Simulation summary

With DFT-PBEsol, we obtain for Ba1 Ga1 Ni2 (No. 166) a volume of 20 Å³/atom.